Computed values

formula, space group, theory, cell volume per atom [Å^3/atom]
MgRbAsBrCl5, P1, DFT (PBEsol), 30.1